Computed values

Formula	Symmetry	System	Functional	Remark	Result
CdCaPH	No. 186	-	MS-B86bl	-	computed minimum direct energy gap 1.760 eV
ScMoN3	Ama2	+1.5% biaxial strain in the (100) plane	MACE-MPA-0 (machine-learned potential)	-	V/N 13.5 Å3/atom
WMo2Cr3B6	No. 5	-	r2SCAN meta-GGA	-	V/N 9.3 Å3/atom
AlGa3AsSb3	No. 156	-	HSE06 hybrid DFT	-	lowest q = 0 optical phonon frequency ν_opt (minus sign if imaginary) 40.89 1/cm
AlPSe4	No. 82	-	DFT (PBEsol)	-	ε(0) 10.0
SnZnPdSc	No. 216	-	DFT (PBEsol)	-	bulk elastic modulus 107 GPa
RuRh4Al5	P4/mmm	on the lattice of RuCo4Al5	HSE06 hybrid DFT	-	mean density of states in a window of roughly ±0.2 eV centred on E_F 0.140 states/eV per atom
Tl2CuAgS2	P-4m2	-	rVV10	doubtful: the cell and its end members may not have kept one structure	TlCuS–TlAgS mixing energy (P4/nmm endmembers as reference) 43.36 meV per atom